First-principles data

r2SCAN ΔSCF on r2SCAN+rVV10 geometries predicts that a Hf atom (in C3H10HfNO2; bonded to 2 O and N, and to 2 O of the surface) of the adsorbed product of the step O-Hf(NEtMe)2(OH)* + H2O → O-Hf(NEtMe)(OH)2* + HNEtMe (earlier: Hf(NEtMe)4 binds at O-H and loses NEtMe as HNEtMe, then H2O replaces the grafted group's NEtMe with OH, releasing HNEtMe) on α-cristobalite SiO$_2$(101) with 4.9 Q³ silanols/nm² (coverage = 0.61/nm2) (remark: its lab check passed, but had no case like this; its calibration, in a metal, may not carry over; the product may have lower forms; less sure for a transition metal in a compound) has a Hf 4f7/2 core ionization energy (relative to the vacuum level of the surface with no adsorbate, calibrated using one experimental peak) of 22.17 eV.
LDA predicts that perovskite SrTiO3 ((111) film at +2% biaxial strain, space group P1, pseudocubic axes a ≤ b ≤ c, single domain at 0 K and fixed strain) (remark: the same calculation in r2SCAN+rVV10 missed its lab check; a very soft mode makes the permittivity uncertain normal to the film; functionals disagree over twofold along one direction; functionals give different space groups; the cell is polar, so this may be a frozen ferroelectric's response; omits the quantum motion that keeps real SrTiO3 non-polar) has a mean static dielectric constant ε$_0$ of 336, a static ε$_r$ perpendicular to the film surface of 219, a static dielectric tensor component ε$_{aa}$ of 176, a static permittivity in the b direction of 510 and a static relative permittivity along the c axis of 318.
CCSD(T)//ωB97X-D3(BJ) gives gaseous WBr3 (name: tungsten tribromide) (remark: not checked against measurements) an IE_v of 8.09 eV, a VEA of 1.65 eV, an adiabatic electron affinity (AEA) of 2.10 eV and a VDE of the anion of 2.64 eV.
PBEsol on r2SCAN+rVV10 geometries gives SrZrO$_3$ crystallized in a perovskite lattice (film orientation (001), biaxial strain +2%, space group Pnma (No. 62), pseudocubic frame with a ≤ b) (remark: not checked against measurements) a site-averaged aa component of the O Born effective charge tensor of -2.80 e, an avg. O Born effective charge (BEC, bb component) of -2.80 e and an average dynamical effective charge of oxygen in the c direction of -2.83 e.
r2SCAN+rVV10 predicts that wurtzite AlN with Sc on 50% of the cation sites, with the dopants filling whole columns along c (stress-free, Al24Sc24N48 cell, single domain) (remark: uncertain, as one strain is very soft; functionals disagree widely) has a piezoelectric charge constant d33 of 82.1 pm/V.
harmonic transition-state theory on RPBE//rev-vdW-DF2 predicts that CH$_2$CCH$_2$* dissociation to CH$_2$CCH* and H* on the Mo/N termination of β-Mo$_2$N(001) has a log10 of the rate constant of the forward reaction in s⁻¹ at 200 °C of 8.8, a log10 of the rate constant of the forward reaction in s⁻¹ at 300 °C of 9.6, a log10 of the rate constant of the forward reaction in s⁻¹ at 400 °C of 10.2, a log10 of the reverse reaction rate per site in s⁻¹ at unit coverages and 300 °C of 8.5 and a common logarithm of the reaction probability per molecule striking the surface from the gas at 300 °C of 0.0.
HSE06 on r2SCAN+rVV10 geometries gives a slab model of the monoclinic Hf$_{0.5}$Zr$_{0.5}$O$_2$ (100) surface (P21/c, free-standing, 2 cation layers) (alternately stacked hafnium and zirconium planes, uncoated) (remark: not checked against measurements; the k-mesh can miss a band edge) an average bulk-based EA of the two surfaces of 2.98 eV.
PBE0-D3(BJ) on r2SCAN+rVV10 geometries gives one H2O molecule in amorphous SiCN:H dielectric whose H atomic fraction is 21% (represented by Si$_{46}$N$_{32}$C$_{26}$H$_{28}$) (bottleneck of one supercell, Si9C4N5 ring, centered 1.42 Å from the nearest atom of the pristine host, shortest guest–host distance 1.71 Å for H···H) (remark: not checked against measurements; the glass is a bond-switching model; for the intact gas, which may also react with the glass) an E$_a$ for permeation (highest transition state on the easiest route through the glass vs. the free gas) of 1.20 eV and a percolation barrier for diffusion through the glass, measured from the deepest site of 1.86 eV.
r2SCAN gives interstitial B at the coincidence interface of B20 CoSi(001) with Ti-terminated TiN(111) (one solute atom per 1.15 nm², matched at 6:15 surface cells, rotated by 0°, TiN strained by 1.5% and -2.4%) (remark: not checked against measurements; an idealized interface, with no sites tried inside the TiN; the host has moments that may be an artifact; the interface was relaxed in a higher electronic state) a lowest segregation energy relative to an interstitial site in bulk CoSi (negative = favored) of -2.90 eV.
r2SCAN+rVV10 gives Mo(CO)6 adsorbed on Co(0001), with a full layer of H in fcc hollows (coverage 1.19 per nm², intact) a shortest nonbonded O···Co distance between adsorbate O and surface Co of 3.47 angstrom.
rev-vdW-DF2 gives the elementary step HCHO* + * → CH$_2$* + O* on Ru(0001) (remark: not checked against measurements) a reaction energy with each species adsorbed separately of -1.17 eV.
HSE06 on r2SCAN+rVV10 geometries gives monoclinic (P21/c) Hf0.5Zr0.5O2 with Mg on 3.12% of the cation sites and compensating vacancies on 1.56% of the O sites (clamped to the polar phase's (001) plane at +2% biaxial strain, in its own lowest orientation, one quasi-random Zr16Hf15MgO63 cell) (remark: not checked against measurements) a highest occupied level relative to that of the polar Pca2_1 film, aligned at the anions of 0.08 eV and a conduction band minimum relative to that of the polar Pca21 film (aligned at the anions) of 0.26 eV.
rev-vdW-DF2 predicts that the reaction TiCpCl* → Ti(Cp)* + Cl* on Si-terminated TiSi(210) (axes b < c < a) (remark: this method missed its lab check) has an energy barrier for the surface reaction from the adsorbed initial state of 1.02 eV.
HSE06 on r2SCAN geometries predicts that an In atom (bonded to 4 O and 1 H; to 5 O without the defect; 1.90 Å from the defect) at an O vacancy holding one H (charge +1; as H on metal; the missing O was bonded to 1 In and 3 Zn; nearest metals Zn at 1.9 Å, In at 1.9 Å, Zn at 2.1 Å, Zn at 2.6 Å and Zn at 3.3 Å) in amorphous indium-zinc oxide (1:1 In:Zn) (remark: such values missed their lab check, which had only other elements; a learned potential made the glass) has a nuclear quadrupole interaction constant C_Q(¹¹⁵In) of 208 MHz.
PBEsol on r2SCAN geometries predicts that a molybdenum atom occupying a silicon lattice site (MoSi) in cobalt disilicide (space group Fm-3m) (remark: not checked against measurements) has an E$_{sol}$(Mo), μ_Mo = E$_{bulk}$(Mo), μ_Si = E$_{bulk}$(Si) of 0.90 eV.
scalar-relativistic r2SCAN gives a free pair of neutral scandium and krypton atoms (lowest electronic state found, relative to the separated-atom limit) (remark: not checked against measurements) an interatomic potential energy U(r) at r = 1.2 Å of 63.64 eV, an interatomic potential energy U(r) at r = 1.3 Å of 44.10 eV, an interatomic potential energy U(r) at r = 1.4 Å of 30.79 eV, an interatomic potential energy U(r) at r = 1.5 Å of 21.56 eV, an interatomic potential energy U(r) at r = 1.6 Å of 15.08 eV and an interatomic potential energy U(r) at r = 1.8 Å of 7.315 eV.